ZrNi8Zn3 (P3m1) | r²SCAN+SOC | density of states within about 0.4 eV of the Fermi level: 0.955 states/eV per atom
SrIr4In6 (I-42m) | MS0 | density of states within about 0.4 eV of the Fermi level: 0.663 states/eV per atom
Mg2In9Sn (P4/mmm), Cu_Mg defect, substituted fraction x = 1/4 | DFT (LDA) | density of states within about 0.4 eV of the Fermi level: 0.429 states/eV per atom
Hf4ZnGeC2 (P-6m2) | HSE12s | density of states within about 0.4 eV of the Fermi level: 0.311 states/eV per atom
TiCo7 (Fm-3m) | DFT-PBEsol | density of states within about 0.4 eV of the Fermi level: 1.261 states/eV per atom | spin polarisation near the Fermi level: -35.92 % | largest spin moment on one atom: 1.444 μB
TaMo3Se6Te2 (P-6m2), Bi_Mo defect (site 1 of 2), substituted fraction x = 1/12 | rVV10 (remark: doubtful: the cells may differ in a second way, such as a distortion that only some of them made, so their differences needn't come from the stated change) | density of states within about 0.4 eV of the Fermi level: 0.404 states/eV per atom
PtCu3 (Pm-3m), Bi substituting for Cu, 1 in 24 | DFT-r2SCAN | density of states within about 0.4 eV of the Fermi level: 0.305 states/eV per atom
Sc7TaAg4Zn4 (I4/mmm), pair in the middle configuration | DFT-r2SCAN | density of states within about 0.4 eV of the Fermi level: 0.771 states/eV per atom | interaction energy of the pair (negative for attraction): -0.234 eV
HfGe2 (C2/c), Sn_Ge defect (8-fold site), substituted fraction x = 1/20 | DFT-PBEsol | density of states within about 0.4 eV of the Fermi level: 0.287 states/eV per atom
L10 NiFe, Cd_Fe defect, substituted fraction x = 1/16 | DFT-r2SCAN | density of states within about 0.4 eV of the Fermi level: 0.584 states/eV per atom | spin polarisation near the Fermi level: -55.49 % | net spin moment of the cell: 52.54 μB | largest spin moment on one atom: 2.916 μB
Ag2CuAlSe4 (I-4) | EV93 | density of states within about 0.4 eV of the Fermi level: 0.622 states/eV per atom
LaScAl2 (Fm-3m), neutral Sc_La defect, 64-atom supercell | DFT-PBEsol | density of states within about 0.4 eV of the Fermi level: 0.526 states/eV per atom
Ba2SrAg (R3m), neutral V_Sr defect, 28-atom supercell | DFT-PBEsol | density of states within about 0.4 eV of the Fermi level: 1.242 states/eV per atom
AgTeCl3F3 (Fmm2) | DFT-HSE06 | density of states within about 0.4 eV of the Fermi level: 0.154 states/eV per atom
CaZrIr2 (P4/mmm), neutral Ca_Zr defect, 32-atom supercell | DFT-HSE06 | density of states within about 0.4 eV of the Fermi level: 0.295 states/eV per atom
Y4SiSeS2 (P2/m), neutral V_Se defect, 32-atom supercell | r²SCAN+SOC | density of states within about 0.4 eV of the Fermi level: 0.336 states/eV per atom